Computed values

crystal; space group; system; method; result
Zn4GeSiO8; P3m1; -; rigid-ion Morse (force field); "Voigt–Reuss–Hill shear modulus 36.67 GPa; isotropic Young's modulus in the Voigt–Reuss–Hill (VRH) scheme 99.46 GPa; elastic stiffness constant C11 140.0 GPa; elastic stiffness constant C12 99.03 GPa; elastic stiffness constant C13 65.99 GPa; elastic stiffness constant C33 339.0 GPa"
GaB2N2Sb; Cm; -; PET-OMAD-S (machine-learned potential); "Voigt–Reuss–Hill shear modulus 38.56 GPa; isotropic Young's modulus in the Voigt–Reuss–Hill (VRH) scheme 94.78 GPa; VRH Poisson's ratio 0.229; polycrystalline P-wave velocity 4.987 km/s; transverse acoustic velocity v_T in polycrystalline form 2.957 km/s; θ_D^el 394.2 K"
BAl3Sb2As2; Amm2; -; MACE-MPA-0 (machine-learned potential); "Voigt–Reuss–Hill shear modulus 26.21 GPa; isotropic Young's modulus in the Voigt–Reuss–Hill (VRH) scheme 68.90 GPa; VRH Poisson's ratio 0.314; estimated Vickers hardness (empirical correlation) 3.958 GPa; polycrystalline P-wave velocity 4.752 km/s; transverse acoustic velocity v_T in polycrystalline form 2.473 km/s"
CdCu3S4; P3m1; -; SevenNet-0 (machine-learned potential); "Voigt–Reuss–Hill shear modulus 13.22 GPa; isotropic Young's modulus in the Voigt–Reuss–Hill (VRH) scheme 37.40 GPa; elastic stiffness constant C11 93.09 GPa; elastic stiffness constant C12 65.70 GPa; elastic stiffness constant C13 58.51 GPa; elastic stiffness constant C33 105.5 GPa"
MoSn2; P6222; -; r²SCAN; "Voigt–Reuss–Hill shear modulus 80.71 GPa; isotropic Young's modulus in the Voigt–Reuss–Hill (VRH) scheme 202.1 GPa; elastic stiffness constant C11 235.3 GPa; elastic stiffness constant C12 69.90 GPa; elastic stiffness constant C13 86.36 GPa"
SrCaZr2O6; Fm-3m; -; MACE-MPA-0 (machine-learned potential); "Voigt–Reuss–Hill shear modulus 84.49 GPa; isotropic Young's modulus in the Voigt–Reuss–Hill (VRH) scheme 215.4 GPa; elastic stiffness constant C11 322.2 GPa; elastic stiffness constant C12 77.72 GPa; elastic stiffness constant C44 65.73 GPa; VRH Poisson's ratio 0.275"
In3GaPSb3; Pmm2; cell parameters taken from In3GaAsSb3; PBEsol; "Voigt–Reuss–Hill shear modulus 24.20 GPa; isotropic Young's modulus in the Voigt–Reuss–Hill (VRH) scheme 61.20 GPa"
SnSi7; Amm2; on the lattice of GeSi7; PBEsol; "Voigt–Reuss–Hill shear modulus 50.83 GPa; isotropic Young's modulus in the Voigt–Reuss–Hill (VRH) scheme 131.6 GPa; VRH Poisson's ratio 0.295; polycrystalline P-wave velocity 7.370 km/s; transverse acoustic velocity v_T in polycrystalline form 3.976 km/s; θ_D^el 483.9 K"
GeSi3; P-4m2; -; r²SCAN; "Voigt–Reuss–Hill shear modulus 66.18 GPa; isotropic Young's modulus in the Voigt–Reuss–Hill (VRH) scheme 159.8 GPa; elastic stiffness constant C11 187.4 GPa; elastic stiffness constant C12 28.61 GPa; elastic stiffness constant C13 56.91 GPa"
InB5P2Sb4; P3m1; -; MACE-MPA-0 (machine-learned potential); "Voigt–Reuss–Hill shear modulus 42.06 GPa; isotropic Young's modulus in the Voigt–Reuss–Hill (VRH) scheme 111.9 GPa; elastic stiffness constant C11 171.3 GPa; elastic stiffness constant C12 79.95 GPa; elastic stiffness constant C13 74.35 GPa; elastic stiffness constant C33 190.5 GPa"
InBPAs; R3m; -; PBE+D3(BJ); "Voigt–Reuss–Hill shear modulus 45.75 GPa; isotropic Young's modulus in the Voigt–Reuss–Hill (VRH) scheme 115.2 GPa; elastic stiffness constant C11 129.5 GPa; elastic stiffness constant C12 44.05 GPa; elastic stiffness constant C13 43.47 GPa"
Sn8SiC; Imm2; -; PET-OMAD-S (machine-learned potential); "Voigt–Reuss–Hill shear modulus 16.64 GPa; isotropic Young's modulus in the Voigt–Reuss–Hill (VRH) scheme 45.21 GPa; VRH Poisson's ratio 0.358; estimated Vickers hardness (empirical correlation) 2.513 GPa; polycrystalline P-wave velocity 3.624 km/s; transverse acoustic velocity v_T in polycrystalline form 1.703 km/s"